Calculated properties

Compound & Space group & System & Method & Remark & Result \\
\hline
Ti-Au compound TiAu4 & I4/m & +1% biaxial strain in the (001) plane & r²SCAN & doubtful: the average over energy may be far from the value at the Fermi level itself, and can even change the other way & near-Fermi-level density of states (DOS, window half-width ≈ 0.2 eV) 0.611 states/eV per atom \\
RhC6N6H3 & P-31m & -2.4% biaxial strain in the (0001) plane & rVV10 & doubtful: the result may have an error that comes from the set-up or the analysis & m_e* 2.07 m0 \\
strontium silver sulfide (SrAg2S2) & I4/mmm & - & r²SCAN & - & lowest q = 0 optical phonon frequency ν_opt (minus sign if imaginary) 32.04 cm-1 \\
RuIrO4 & Pmn21 & +1.2% biaxial strain in the (001) plane & PBEsol & doubtful: the average over energy may be far from the value at the Fermi level itself, and can even change the other way & near-Fermi-level density of states (DOS, window half-width ≈ 0.4 eV) 0.520 states/eV per atom \\
Ti-Ru-Rh-Al compound TiRuRhAl & F-43m & +1.2% biaxial strain in the (110) plane & PET-MAD-S 1.6 (machine-learned potential) & - & strain energy 4.410 meV/atom; average of the two in-plane principal stresses (tension taken as positive) 4.148 GPa \\
Cd-La-Ni compound Cd2LaNi & Cmcm & +0.75% uniaxial strain along [010] & SevenNet-l3i5 (machine-learned potential) & - & strain energy 0.178 meV/atom; axial stress under uniaxial loading (tensile positive) 0.339 GPa \\
Pt-Co-Al compound PtCoAl & P63/mmc & - & r²SCAN & - & near-Fermi-level density of states (DOS, window half-width ≈ 0.2 eV) 0.527 states/eV per atom; spin polarisation near the Fermi level -54.22 %; maximum site-projected spin moment 1.389 μ_B \\
SiC & P-4m2 & - & optB86b-vdW & - & near-Fermi-level density of states (DOS, window half-width ≈ 0.2 eV) 0.244 states/eV per atom \\
magnesium zirconium titanium oxide (Mg2ZrTiO6) & R3 & +1% biaxial strain in the (11-20) plane & HSE06+BSE & - & median ħω of optical transitions 7.780 eV \\
cesium nickel bromide (Cs2NiBr5) & P4/mmm & - & PBEsol & doubtful: the gap is so narrow that the bands may be inverted & m_e* 1.08 m0 \\
ZrV3Se8 & R-3m & - & SevenNet-l3i5 (machine-learned potential) & doubtful: it includes the strain energy of another functional's geometry & ΔE_f -0.79 eV atom⁻¹ \\
gold scandium telluride (AuScTe2) & I-42d & - & SevenNet-l3i5 (machine-learned potential) & - & ΔE_f -0.60 eV atom⁻¹ \\